CCO* → C2* + O* on Rh(111) precovered with 3.0 CHC/nm² (1.01 nm² cell) was studied in rev-vdW-DF2 (remark: this method missed its lab check on clean surfaces' barriers), where its activation barrier relative to the adsorbed reactant equals 2.76 eV, its activation energy of the reverse reaction from the separately adsorbed products equals 1.53 eV and its transition-state energy relative to that on the clean surface, both referenced to the gas phase equals 0.25 eV. the reaction CH2C(CH)CH2* → CH2C(CH)CH* + H* on Al/Ru-terminated RuAl(110) was studied in r2SCAN+rVV10//rev-vdW-DF2 (remark: the same calculation in rev-vdW-DF2 missed its lab check; the slab's lower magnetic state isn't used), where its activation barrier relative to the adsorbed reactant equals 0.56 eV. the reaction Ni(iPr-dad)2* → Ni(CH3CH(CH3)NCHCHNC(CH3)CH3)(iPr-dad)* + H* on Al/Ni-terminated NiAl(110) precovered with 0.6 iPr-dad per nm² (1.64 nm² cell, iPr-dad: 1,4-diisopropyl-1,4-diazabutadiene) was studied in rev-vdW-DF2 (remark: this method missed its lab check on clean surfaces' barriers), where its activation barrier relative to the adsorbed reactant equals 0.79 eV and its transition-state energy relative to that on the clean surface, both referenced to the gas phase equals 0.14 eV. Within r2SCAN+rVV10//rev-vdW-DF2, HI* → H* + I* on C2H5-precovered Ru(0001) (5.9 C2H5/nm²) (1.02 nm² cell) (remark: the same calculation in rev-vdW-DF2 missed its lab check on clean surfaces' barriers; the barrier may be too low, as DFT didn't follow the whole path) is found to have an activation barrier relative to the adsorbed reactant of 0.03 eV, an activation energy of the reverse reaction from the separately adsorbed products of 2.36 eV and a transition-state energy relative to the gas-phase reactant of -0.26 eV. Within optB88-vdW//rev-vdW-DF2, SiH3Cl* dissociation to SiH2Cl* + H* on the (111) face of Si-terminated CoSi2 carrying 0.7 diisopropyl-diazabutadiene per nm² (1.49 nm² cell, iPr-dad: 1,4-diisopropyl-1,4-diazabutadiene) (remark: the same calculation in rev-vdW-DF2 missed its lab check on clean surfaces' barriers; the saddle is mainly another motion than the bond's breaking; DFT didn't follow the whole path) is found to have an activation barrier relative to the adsorbed reactant of 0.42 eV, an activation energy of the reverse reaction from the separately adsorbed products of 1.32 eV and a transition-state energy relative to the gas-phase reactant of -0.07 eV. Within rev-vdW-DF2, the reaction CCHCHCCHC* → CHCHCCHC* + C* on Mo/Si-terminated tetragonal MoSi2(110) (remark: this method missed its lab check; the barrier may be too low, as DFT didn't follow the whole path) is found to have an activation barrier relative to the adsorbed reactant of 1.53 eV. the reaction Mo((CH3)3CN)2Cl2* → Mo((CH3)3CN)Cl2* + (CH3)3CN* on Mo(110) precovered with 3.4 C2H5 per nm² (1.75 nm² cell) was studied in r2SCAN+rVV10//rev-vdW-DF2 (remark: the same calculation in rev-vdW-DF2 missed its lab check on clean surfaces' barriers; it may split as it lands), where its activation barrier relative to the adsorbed reactant equals 0.65 eV. Within RPBE//rev-vdW-DF2, the reaction CCHCHCO* → CHCHC* + CO* on Ir(100) is found to have an activation barrier relative to the adsorbed reactant of 0.77 eV. Within r2SCAN+rVV10//rev-vdW-DF2, dissociation of adsorbed SiHCl3 into SiHCl2* and Cl* on the Co/Si-terminated (100) surface of CoSi at a Cl precoverage of 8.5 nm⁻² (1.17 nm² cell) (remark: the same calculation in rev-vdW-DF2 missed its lab check on clean surfaces' barriers; the surface itself rearranges; the saddle has no imaginary mode on a rigid slab; the layer rearranges into a higher form than its reference, and a lower one may exist; the slab's lower magnetic state isn't used) is found to have an activation barrier relative to the adsorbed reactant of 2.65 eV. the reaction Si3H8* → SiH3SiHSiH3* + H* on Si-terminated C54-TiSi2(111) precovered with 15.4 F per nm² (1.36 nm² cell) was studied in optB88-vdW//rev-vdW-DF2 (remark: the same calculation in rev-vdW-DF2 missed its lab check on clean surfaces' barriers; the surface itself rearranges; the layer rearranges into a lower form than its reference; an adsorbed state may be short-lived; it may split as it lands; the layer has a lower arrangement that the search missed; counts from the reactant's rearranged layer; the top may be too high, as its layer is in a higher form than the reactant's; may include a further rebuilding of the surface), where its activation barrier relative to the adsorbed reactant equals 2.29 eV. Within rev-vdW-DF2, the Al(CH3)3Cl* → Al(CH3)3* + Cl* step on Al-terminated D0₂₃-ZrAl3(110) (remark: this method missed its lab check) is found to have an activation barrier relative to the adsorbed reactant of 0.52 eV. Within r2SCAN+rVV10//rev-vdW-DF2, the reaction Si3H8* → SiH3SiHSiH3* + H* on Ru/Si-terminated CsCl-type RuSi(110) precovered with 12.3 O per nm² (0.97 nm² cell) (remark: the same calculation in rev-vdW-DF2 missed its lab check on clean surfaces' barriers; the surface itself rearranges; the layer rearranges into a lower form than its reference; an adsorbed state may be short-lived; it may split as it lands; the layer has a lower arrangement that the search missed; the barrier may be too high, as the path starts above the reactants' lowest state; counts from the reactant's rearranged layer; the top may be too high, as its layer is in a higher form than the reactant's; the search may have missed a lower arrangement of the layer; may include a further rebuilding of the surface; a lower path, on which other bonds change too, may exist) is found to have an activation barrier relative to the adsorbed reactant of 0.66 eV.